DFT results

We ran SOGGA on a neutral Mo vacancy (Vac_{Mo}) (site 1 of 2) in trigonal Mo2V2S3Te5 (P3m1) (36-atom simulation cell) and found that its density of electronic states g(E) within roughly 0.4 eV on either side of the Fermi level is 0.572 states/eV per atom, its spin polarisation in the vicinity of the Fermi level is -11.70 %, its net spin magnetisation per cell is 4.887 Bohr magnetons and its maximum site-projected spin moment is 0.884 Bohr magnetons.

We ran r2SCAN+D3(BJ) on 1T-TiSe2 (P-3m1) and found that its density of electronic states g(E) within roughly 0.4 eV on either side of the Fermi level is 0.287 states/eV per atom.

When a neutral Si-on-Pt antisite (site 2 of 3) in Ca2ScPt4Si3 (C222) (30-atom cell) is calculated with HISS, the density of electronic states g(E) within roughly 0.4 eV on either side of the Fermi level is 0.394 states/eV per atom.

We ran HSE06 hybrid DFT on Sc3CAs (Cmcm) and found that its density of electronic states g(E) within roughly 0.4 eV on either side of the Fermi level is 0.481 states/eV per atom.